Simulation summary

compound & symmetry & case & method & remark & result \\
\hline
LaInS2 & R-3m & +1.5% biaxial strain in the (0001) plane & DFT-PBEsol & - & hole mass (harmonic mean over directions) 0.347 m_e; energy relative to the unstrained cell 2.329 meV/atom; mean in-plane stress, positive in tension 0.989 GPa \\
Ge2H12B2N2 & P21/c & - & r²SCAN+rVV10 & doubtful & hole mass (harmonic mean over directions) 2.148 m_e \\